Simulation summary

| Compound | Symmetry | System | Theory | Remark | Result |
|---|---|---|---|---|---|
| orthorhombic BiNiTe | Pmn2_1 | (100) face, 11.9 Å film | HSEsol | - | mean density of states in a window of roughly ±0.2 eV centred on EF 0.449 states/eV per atom |
| HfPtGe | Pnma | neutral Ge-on-Pt antisite, 24-atom cell, from the pure elements | HSE06 | doubtful: it includes the strain energy of another functional's geometry | formation enthalpy 3.36 eV |
| Hf2TaMoSi2 | Pmc21 | (010) surface, 16.5 Å film | HSE06 | - | mean density of states in a window of roughly ±0.2 eV centred on EF 0.316 states/eV per atom |
| Pd2Te2SeS | - | B substituting for Se in a sheet, 1 in 4 | rVV10 | doubtful | E_vac − EF 6.24 eV |
| tetragonal AuFrCl3 | I4/mmm | - | HSEsol | - | theoretical maximum bandgap in the neighbourhood of the Fermi energy 1.814 eV; theoretical energy gap between occupied and unoccupied states 1.629 eV |
| TiRhPtZn | I-4m2 | Mn substituting for Rh, 12.5% Mn | r²SCAN+rVV10 | - | mean density of states in a window of roughly ±0.4 eV centred on EF 0.396 states/eV per atom; spin polarization P close to the Fermi level -7.42 %; net spin magnetisation per cell 2.74 μ_B; maximum spin magnetic moment on a single atom 3.712 μ_B |
| tetragonal ZnPt2MgBa | I-4m2 | - | r2SCAN | - | cell parameter a 4.307 Å; cell length c 11.66 Å |
| orthorhombic Al2BAs3 | Imm2 | (100) face, 11.2 Å film | HSE06 | - | theoretical band gap 1.45 eV |
| SrCu2Se2 | P-3m1 | (11-20) surface, 10.3 Å film | HISS | - | electron affinity (EA) 2.39 eV |
| triclinic GaIn2PAs2 | P1 | substitutional Si impurity at the P site (Si_P), 1 in 6 | PBEsol | - | substitutional energy 1.49 eV |
| orthorhombic Cu2SiSeTe2 | Cmc2_1 | (110) face, 12.1 Å film | WC | - | ionization potential (IP) 4.79 eV |
| tetragonal PdFeYSi2 | I-4m2 | (100) face, 11.8 Å film | HISS | doubtful: it includes the strain energy of another functional's geometry | surface energy 0.68 J m-2 |
| orthorhombic VOF2 | Imm2 | two-dimensional crystal, 3 layers | r²SCAN+D3(BJ) | - | maximum spin magnetic moment on a single atom 1.080 μ_B |
| tetragonal GeSc2Te4 | I-4m2 | (100) face, 8.8 Å film | HSE06 | - | theoretical band gap 1.17 eV |
| InGa4AlAs3N3 | P1 | - | PET-MAD-S 1.6 (machine-learned potential) | - | ΔEf -0.37 eV per atom |
| orthorhombic BiInTe | Pnma | substitutional Sb impurity at the Te site (Sb_Te), 25% Sb | r2SCAN | - | cell parameter a 17.12 Å; b-axis length 4.376 Å; cell length c 5.664 Å; average nearest-neighbor distance at the 3-coordinate dopant site 2.870 Å; lattice volume change on a per-atom basis -2.045 % |